Calculated properties

According to r2SCAN+rVV10, NbPtSe4 [Cm] has an interband ε_2 at 0.5 eV of 38, an interband ε_2 at 0.75 eV of 21, an interband ε_2 at 1 eV of 7.8, an interband ε_2 at 1.25 eV of 5.5, an interband ε_2 at 1.5 eV of 8.3 and an interband ε_2 at 2 eV of 9.7.
At the r²SCAN level, BaNi2In9 [P6/mmm] shows an interband ε_2 at 3 eV of 14 and an interband ε_2 at 5 eV of 4.6.
According to r²SCAN, Y3Rh4P4 [Immm] has an interband ε_2 at 3 eV of 14 and an interband ε_2 at 5 eV of 8.8.
According to r²SCAN, YCo3Cu2 [P6/mmm] has an interband ε_2 at 3 eV of 13 and an interband ε_2 at 5 eV of 6.7.
At the r²SCAN level, ScCuZn2 [F-43m] shows an interband ε_2 at 0.5 eV of 16, an interband ε_2 at 0.75 eV of 15, an interband ε_2 at 1 eV of 28, an interband ε_2 at 1.25 eV of 29, an interband ε_2 at 1.5 eV of 24 and an interband ε_2 at 2 eV of 14.
According to r²SCAN, YSc2O4 [Cmcm] has an interband ε_2 at 0.5 eV of 6.7, an interband ε_2 at 0.75 eV of 11, an interband ε_2 at 1 eV of 11, an interband ε_2 at 1.25 eV of 6.0, an interband ε_2 at 1.5 eV of 3.9 and an interband ε_2 at 2 eV of 1.4.
According to r²SCAN, TaNbMnB4 [Imm2] has an interband ε_2 at 3 eV of 15 and an interband ε_2 at 5 eV of 11.
At the r²SCAN level, PdCu7 [Fm-3m] shows an interband ε_2 at 0.5 eV of 101, an interband ε_2 at 0.75 eV of 74, an interband ε_2 at 1 eV of 24, an interband ε_2 at 1.25 eV of 17, an interband ε_2 at 1.5 eV of 14 and an interband ε_2 at 2 eV of 13.
At the r²SCAN level, Sc5NiRu4 [P4/mmm] shows an interband ε_2 at 3 eV of 13 and an interband ε_2 at 5 eV of 12.
At the r²SCAN level, ZrTa4Mn5 [P4/mmm] shows an interband ε_2 at 3 eV of 29 and an interband ε_2 at 5 eV of 15.
At the r²SCAN level, Zr4GeC2Sb [P-6m2] shows an interband ε_2 at 3 eV of 13 and an interband ε_2 at 5 eV of 9.0.
At the r²SCAN level, Ho2PdGe6 [Amm2] shows an interband ε_2 at 3 eV of 17 and an interband ε_2 at 5 eV of 8.0.
According to r²SCAN, Ca4Rh [I4_1/amd] has an interband ε_2 at 3 eV of 5.3 and an interband ε_2 at 5 eV of 2.4.
At the r²SCAN level, YAgAuSi2 [I-4m2] shows an interband ε_2 at 3 eV of 16 and an interband ε_2 at 5 eV of 8.7.
According to r²SCAN, CaAu2Sn2 [P4/nmm] has an interband ε_2 at 0.5 eV of 66, an interband ε_2 at 0.75 eV of 34, an interband ε_2 at 1 eV of 20, an interband ε_2 at 1.25 eV of 28, an interband ε_2 at 1.5 eV of 14 and an interband ε_2 at 2 eV of 13.
At the r²SCAN level, LaCoGa4 [Cmcm] shows an interband ε_2 at 0.5 eV of 58, an interband ε_2 at 0.75 eV of 51, an interband ε_2 at 1 eV of 42, an interband ε_2 at 1.25 eV of 34, an interband ε_2 at 1.5 eV of 30 and an interband ε_2 at 2 eV of 29.